dissociation of adsorbed H2 into 2 adsorbed H atoms on Rh(211) at an EtCp coverage of 2.2 nm⁻², 1.78 nm² surface supercell; harmonic transition-state theory on rev-vdW-DF2 (remark: this method missed its lab check on clean surfaces' barriers; it may split as it lands; the layer rearranges into a higher form than its reference, and a lower one may exist; the search may have missed a lower arrangement of the layer); log₁₀ of the forward rate constant kf (s⁻¹) at 200 °C: 11.4; log₁₀ of the forward rate constant kf (s⁻¹) at 300 °C: 11.4; log₁₀ of the forward rate constant kf (s⁻¹) at 400 °C: 11.4
Al(N(CH3)2)(CH3O)(ads) → Al(CH3O)(ads) + N(CH3)2(ads) on D0₂₃ ZrAl3(110) (Al-terminated); rev-vdW-DF2 (remark: this method missed its lab check); ETS − EIS, with the adsorbed reactant as initial state: 0.87 eV
bixbyite yttrium oxide, O_i–O_i, charge 0, C1 symmetry, local vibrational mode: the 2nd highest of 2, mainly a stretch of O-O; r2SCAN (remark: its lab check passed, but had no case like this); harmonic vibrational frequency: 917 cm^-1; harmonic mode frequency ω (¹⁸O/¹⁸O defect instead of ¹⁶O/¹⁶O): 894 cm^-1; harmonic wavenumber ν̃ with oxygen-18 substituted for one oxygen-16 atom at a distance of 1.48 Å from the defect's oxygen: 890 cm^-1
the reaction SiH3Cl* → SiH3* + Cl* on Ni-terminated δ-Ni2Si(100) (axes b < a < c) precovered with 13.4 Si per nm², 1.05 nm² cell; optB88-vdW//rev-vdW-DF2 (remark: the same calculation in rev-vdW-DF2 missed its lab check on clean surfaces' barriers; it binds differently on the clean surface); transition-state destabilisation relative to the clean surface, both energies referenced to the gas (positive = less stable): 1.22 eV
Pt (space group Fm-3m), Pd on Pt's site next to a vacancy of Pt, in the lowest form on its migration path; RPBE (remark: a rival form or path lies close; the same calculation in PBEsol missed its lab check); diagonal component of the isotropic elastic dipole tensor, P11 = P22 = P33 (positive for lattice expansion): -10.5 eV
gas-phase reaction Ru(cyclo[CHCHCHCHN])(EtCp) + C6H5OH → Ru(OC6H5)(cyclo[CHCHCHCHN]) + EtCpH, second reactant: a molecular model of a phenolic hydroxyl; surface modeled: an oxidised carbon mask, or a resist; EtCpH: 1-ethylcyclopentadiene; transition-state theory with Eckart tunneling on ωB97M-V//ωB97X-D3(BJ) (remark: not checked against measurements; part of the path wasn't followed, so the barrier may be higher); log10 of the fraction of collisions leading to reaction at 100 °C (high-pressure limit): -32.7; log10 of the fraction of collisions leading to reaction at 200 °C (high-pressure limit): -27.1; log10 of the fraction of collisions leading to reaction at 300 °C (high-pressure limit): -23.5; log10 of the fraction of collisions leading to reaction at 400 °C (high-pressure limit): -20.9
non-crystalline In–Ga–Zn oxide with [In]:[Ga]:[Zn] = 4:2:3, O atom (neighbours Ga at 1.83 Å (which has 4 O), Zn at 2.00 Å (4 O), In at 2.11 Å (5 O); 2.72 Å from the defect) at an O vacancy (charge 0; the missing O was bonded to 2 In and 2 Zn; nearest metals Zn at 1.8 Å, In at 1.9 Å, Zn at 2.1 Å, In at 2.4 Å and Ga at 3.4 Å), broadening width 1 eV, energies corrected to reproduce the experimental peak in ZnO; r2SCAN with half a core hole (remark: such values missed their lab check; a learned potential made the glass); O K-edge NEXAFS peak position (5th of 5): 547.1 eV
amorphous In-Ga-Zn oxide (In:Ga:Zn = 1:1:4), O atom (bonded to 1 In and 2 Zn; to 1 In and 3 Zn without the defect; 2.67 Å from the defect) at an O vacancy holding one H (charge +1; as H on metal; the missing O was bonded to 1 In and 3 Zn; nearest metals Zn at 1.8 Å, Zn at 1.8 Å, Zn at 2.0 Å, In at 2.4 Å and Ga at 3.6 Å); HSE06 on r2SCAN geometries (remark: such values missed their lab check; a learned potential made the glass); nuclear quadrupole coupling constant C_Q of ¹⁷O: -5.38 MHz
isolated Sb adatom on Fe(100); RPBE; nearest-neighbor Fe distance at the saddle point of the minimum-barrier hop: 2.54 Å; Δz from the clean surface's topmost atom, at the saddle point of the hop with the lowest activation energy: 2.16 Å; q_Bader(TS), lowest-barrier hop: -0.29 e; magnitude of the adatom's Hirshfeld magnetic moment (spin only) at the easiest hop's transition state: 0.22 μB
HfO2(-111) (monoclinic, fluorinated surface, 18.3 F/nm²), reaction Hf* + 4 F* + 2 SiCl4(g) → Hf vacancy + HfF2Cl2(g) + 2 SiFCl3(g) at a top Hf atom (originally bonded to 6 F; already out on the surface, 6.3 Å from its lattice site), rebuilt surface geometry, in-plane cell area 1.31 nm²; RPBE//r2SCAN+rVV10 (remark: r2SCAN+rVV10 missed its lab check on which materials etch; the surface has many rebuilt forms, and lower ones may exist; the surface is metastable, as it has a lower form); overall reaction energy, normalised to the number of atoms removed: 0.41 eV
Si(100)-(2×1), with one NH2 and one H on each dimer, and every NH2 on the same side of the row, band of the torsion of CH3 bonded to C (mixed with the motion of the slab's own bonds; one mode per cell) at the reacting site after the step N-H* + Hf(NEtMe)4 → N-Hf(NEtMe)3* + HNEtMe, 1.2 nm² cell; r2SCAN+rVV10 (remark: not checked against measurements; the product may have lower forms; less sure, as it couples to atoms that were held); infrared intensity per cell for polarization perpendicular to the surface: 0.2 km/mol
gas-phase ligand exchange NbH3Cp2 + AlCl3 → NbH3CpCl + AlCpCl2; PW6B95-D3(BJ)//ωB97X-D3(BJ) (remark: not checked against measurements); enthalpy change of the reaction at 298 K: 129.6 kJ mol⁻¹
non-crystalline In–Ga–Zn oxide with [In]:[Ga]:[Zn] = 3:2:1, O atom (bonded to 3 In and 1 Ga; to 2 In and 1 Ga without the defect; 3.63 Å from the defect) at interstitial H (charge -1; as H on metal; nearest metals In at 1.8 Å, In at 2.2 Å, Zn at 2.8 Å, In at 3.2 Å and Ga at 3.4 Å); HSE06 on r2SCAN geometries (remark: such values missed their lab check; a learned potential made the glass; usually not the lowest form at this charge); nuclear quadrupole coupling constant C_Q of ¹⁷O: -3.45 MHz
hydroxylated α-quartz SiO2(10-10) with 7.6 vicinal silanols nm⁻², etch step (*O)3Si(OH) + H2O(g) + H2O(g) → (*O)2Si(OH)2 + *OH + H2O(g) (H2O breaking the Si-O back bond, with a second H2O as the proton's relay), 1.31 nm² supercell; HSE06-D3(BJ)//r2SCAN+rVV10 (remark: not checked against measurements; a better way to the gas may need less); desorption energy of the gas-phase product: 0.72 eV
Mo((CH3)3CN)2Cl2* → Mo((CH3)3CN)Cl2* + (CH3)3CN* over Mo(110) at 11.4 preadsorbed Si per nm², 1.75 nm² surface supercell; r2SCAN+rVV10//rev-vdW-DF2 (remark: the same calculation in rev-vdW-DF2 missed its lab check on clean surfaces' barriers; the barrier may be too high, as the path starts above the reactants' lowest state; the surface itself rearranges); apparent activation barrier, referenced to the gas-phase reactant: -2.12 eV
wurtzite aluminum nitride, Zn_Al–S_N, charge +1, spin 1/2, about Cs symmetry, nucleus: S with 3 Al at 2.19 to 2.27 Å and 1 Zn at 2.23 Å, part of the defect, 3.22 Å from the atom with the most spin; HSE06 (remark: the isotropic part lacks core polarization); ³³S principal hyperfine coupling constant of smallest magnitude: -2.45 MHz; ³³S HFC tensor principal component (intermediate in magnitude): -2.55 MHz; ³³S HFC tensor principal component (largest in magnitude): 14.2 MHz
the reaction CH4* → CH3* + H* on Al-terminated γ-TiAl(110) precovered with 4.4 Al(CH3) per nm², 1.37 nm² cell; rev-vdW-DF2 (remark: this method missed its lab check on clean surfaces' barriers); ETS − EIS, with the adsorbed reactant as initial state: 1.80 eV; reverse reaction barrier with respect to separately adsorbed products: 1.22 eV; apparent activation barrier, referenced to the gas-phase reactant: 1.65 eV; transition-state destabilisation relative to the clean surface, both energies referenced to the gas (positive = less stable): 0.27 eV
bixbyite indium oxide (space group #206), Os_In, charge +3, spin 1, on the In site with 6 O at a mean 2.19 Å, about C2 symmetry, nucleus: In with 6 O at 2.08 to 2.43 Å, 3.43 Å from the atom with the most spin, mean of 2 alike; DD-PBE0 on HSE06 geometries (remark: the isotropic part lacks core polarization); ¹¹⁵In isotropic hyperfine constant: 27.8 MHz; anisotropic ¹¹⁵In hyperfine interaction constant b (A∥ = a + 2b): 1.54 MHz
unpassivated InAs(110) surface, etch step CHF3(g) → CHF2 (on 1 As) + F (on 1 In) (CHF3 breaking its C-F bond), 1.57 nm² supercell; HSE06-D3(BJ)//r2SCAN+rVV10 (remark: not checked against measurements); adsorption energy E_ads before reaction (negative = exothermic): -0.28 eV; product energy relative to the separated reactants: -0.35 eV
Ge(111), with one H on each top Ge atom, after replacing 7.2 H per nm² by F, 1.25 nm² cell; r2SCAN+rVV10; avg. Bader partial charge, added F on 1 Ge: -0.69 e; mean bonded F-Ge interatomic distance, added F attached to 1 Ge: 1.735 Å
atomic Br adsorbed on Al-terminated Al3Ti(110) precovered with 5.7 Al(CH3) per nm², 1.4 nm² cell; optB88-vdW//rev-vdW-DF2 (remark: the same calculation in rev-vdW-DF2 missed its lab check on clean surfaces; an adsorbed state may be short-lived; the layer has a lower arrangement that the search missed; the search may have missed a lower arrangement of the layer); energy of adsorption (negative = exothermic): -3.36 eV; adsorption energy penalty vs. the clean surface (positive = weaker binding): -0.13 eV
amorphous In-Ga oxide (In:Ga = 1:1), O atom (bonded to 1 In and 2 Ga; 3.98 Å from the defect) at interstitial H (charge +1; as a hydroxyl; nearest metals In at 2.4 Å, Ga at 2.4 Å, Ga at 2.5 Å, In at 2.6 Å and In at 3.8 Å); r2SCAN (remark: not checked against measurements; a learned potential made the glass; without the cell's charged background, about 0.2 eV higher per unit of positive charge; with the core hole its sign may differ); initial-state chemical shift of the O 1s binding energy from its mean in the defect-free film: 0.20 eV; initial-state O 1s core-level shift (CLS) from the same atom's binding energy in the pristine structure: 0.10 eV
single Cr atom on free-standing 1L 1H-MoS2 with one S vacancy in the upper face at ε = +2% (biaxial tension); HSE06+rVV10 on r2SCAN+rVV10 geometries (remark: not checked against measurements; the top is a crossing of two electronic states; assumes that the spin changes freely); ΔE‡ for downward passage through the sheet, relative to the landing site on the upper face: 4.25 eV; ΔE‡ for upward passage through the sheet, relative to the landing site on the lower face: 3.36 eV
hafnium silicate (HfSiO4) (space group #141), Cu_Hf, charge -1, spin 1, about C2v symmetry, nucleus: O with 1 Si at 1.63 Å and 2 Hf at 2.13 to 2.29 Å, 4.44 Å from the atom with the most spin, mean of 2 alike; r2SCAN on HSE06 geometries (remark: in a test radical the isotropic part was over 25% off the all-electron value); isotropic ¹⁷O HFCC: -2.42 MHz; anisotropic part b of the ¹⁷O hyperfine interaction (A∥ = a_iso + 2b): -1.64 MHz
5-layer MoS2 with stacking sequence AbA-BcB-CbC-AcA-CaC, sites labeled bottom to top, uppercase for anions and lowercase for cations; rev-vdW-DF2 (remark: not checked against measurements; this method probably binds layers somewhat too strongly); binding energy per pair of adjacent layers: 22.72 meV/Å^2
zinc-blende gallium antimonide, Ca_Ga, atoms exchanged with reservoirs of the pure elements; rev-vdW-DF2 with HSE06 band edges (remark: an unsure finite-size correction; not checked against measurements); formation energy with the Fermi level at midgap: -0.10 eV; q minimizing the formation energy E_f(q) at EF = Eg/2 above the VBM: -1 e
reaction Cu(acac)2* → Cu(CH3C(O)CHC(CH2)O)(acac)* + H* on Al/Cu-terminated η2-CuAl(001) (axes b < c < a), acac: acetylacetonate; rev-vdW-DF2 (remark: it probably has a faster way to split); dTS(C-H), breaking bond: 1.64 Å; magnitude of the imaginary frequency at the transition state in the rigid-slab approximation: 708 cm^-1; net Bader charge on the adsorbate in the activated complex: -2.60 e; E_ZPE(TS) − E_ZPE(IS): -0.14 eV
clean TiN(100) slab, O atom (bonded to C and Si, and to Ti of the surface; O-C 1.43 Å, O-Si 1.70 Å, O-surface Ti 2.21 Å) of intact adsorbed Si(OEt)4, surface coverage 0.86 nm⁻²; PBEsol ΔSCF on r2SCAN+rVV10 geometries (remark: not checked against measurements; the hole is probably overscreened in this small cell); core-level O 1s binding-energy shift (relative to O bonded to C and Si in gaseous Si(OEt)4, after adding the adsorbate-free surface's work function): -1.35 eV
pristine copper (100) substrate, C atom (bonded to 3 H and N; one of 2 alike) of intact adsorbed SiMe3(NMe2), surface coverage 0.99 nm⁻²; RPBE ΔSCF on r2SCAN+rVV10 geometries (remark: its lab check passed, but had no case like this); EB(C 1s) (EF = 0, calibrated to one experimental line): 285.71 eV
gas-phase ligand-exchange TS for Al(CH3)2Cl + SiH(CH3)3 → AlH(CH3)Cl + Si(CH3)4, singlet-state reaction; ωB97X-D3(BJ); d(Al–C) of the breaking bond: 2.02 Å; MBO(Al–C) for the breaking bond: 0.75; d(Si–H) of the breaking bond: 1.72 Å; MBO(Si–H) for the breaking bond: 0.41; Al-H distance (forming bond): 1.64 Å; BO_Mayer(Al–H) of the forming bond: 0.48
hydrogen interstitial (H_i) in amorphous In-Si oxide with In:Si = 5:1, structure 4, 155 atoms per cell; r2SCAN (remark: a learned potential made the glass; the activation energy is too high, to judge by measurements on In-Ga-Zn oxides); effective long-range hopping barrier with the deepest site as energy zero, charge +1: 1.41 eV
Mg_6 cluster on the clean RuO2(110) surface, no reaction with the surface; r2SCAN+rVV10 (remark: this method missed its lab check; a larger cell may hold a lower, longer shape; rests on an intact structure that is metastable against reacting with the surface; the slab's magnetism may be an artefact); energy of the heaped or upright form relative to the flat-lying form: 1.99 eV